We ran MACE-MPA-0 (machine-learned potential) on Ti$_2$C (space group Cmcm, no. 63) and found that its ΔE$_f$ is -0.6 eV per atom.

We ran PET-OMat-S (machine-learned potential) on RbNaSe (space group P4/nmm, no. 129) and found that its ΔE$_f$ is -0.8 eV per atom.

When Na$_2$SICl$_3$Br$_2$ (space group Fmm2, no. 42) is calculated with PBEsol+D3(BJ) (remark: doubtful: it includes the strain energy of another functional's geometry), the ΔE$_f$ is -0.9 eV per atom.

When Zn$_2$ZrMg (space group Amm2, no. 38) is calculated with r2SCAN, the ΔE$_f$ is -0.2 eV per atom.

We ran LDA on MgLuNS (space group P4/mmm) and found that its ΔE$_f$ is -1.6 eV per atom.

We ran LDA on NaBiSn2O6 (space group Imm2) (remark: doubtful: it includes the strain energy of another functional's geometry) and found that its ΔE$_f$ is -1.9 eV per atom.

We ran r²SCAN+SOC on Be2PbS3 (space group P-3m1) and found that its ΔE$_f$ is -0.5 eV per atom.

When GeAs$_2$S$_2$Te$_2$ (space group R3m, no. 160) is calculated with LDA, the ΔE$_f$ is -0.1 eV per atom.

When InMgP (space group P3m1, no. 156) is calculated with r2SCAN, the ΔE$_f$ is -0.3 eV per atom.

When TiHf$_2$S$_6$ (space group P-3m1, no. 164) is calculated with vdW-DF3-opt1, the ΔE$_f$ is -1.6 eV per atom.

When WTa (space group Pmm2, no. 25) is calculated with SCAN, the ΔE$_f$ is 0.1 eV per atom.

We ran PBEsol on Mn2IrIn (space group F-43m) (remark: not the ground state) and found that its ΔE$_f$ is 0.2 eV per atom.